DFT results

Within PET-OMat-S (machine-learned potential), alpha-Sr2CrO4(001) (I4/mmm, #139) (12.7 Å slab) is found to have an E_surf of 0.52 J m-2.

Within PET-OMAD-S (machine-learned potential), vanadium aluminium carbide MAX phase(10-10) (P63/mmc, #194) (12.5 Å slab) is found to have an E_surf of 3.18 J m-2.